Calculated properties

## In2TaMoS4 (P-6m2)
rev-vdW-DF2 results
volume: 20.5 Å^3/atom

## barium cadmium arsenide (Ba₂CdAs₂) (Cmc2₁)
HSE06 results
calculated E_gap: 1.07 eV

## Ba3CaBi2Te (P212121), temperature: 300
Boltzmann equation in PET-MAD, on a structure that the potential relaxed and DFT didn't results
mean phonon thermal conductivity κph at 300 K from the Peierls-Boltzmann equation with a learned interatomic potential: 0.68 W/m·K
MLIP-BTE lattice thermal conductivity κL in the best-conducting direction at 300 K: 0.71 W/m·K
Boltzmann-transport lattice thermal conductivity κl along the poorest-conducting direction at 300 K from a machine-learned force field: 0.65 W/m·K
anisotropy factor κ_lat(max)/κ_lat(min) at T = 300 K from the BTE with MLIP force constants: 1.09
mean lattice contribution to the thermal conductivity at 300 K with all elements monoisotopic (Boltzmann equation, machine-learnt potential): 0.68 W/m·K
average fractional linewidth Γ/ω at T = 300 K from the phonon BTE with an ML potential: 2.3 %

## Zr3O4F4 (P-43m)
r2SCAN, for one domain at 0 K results
absolute value of the piezoelectric charge constant d33 along the c axis: 0.0 pC/N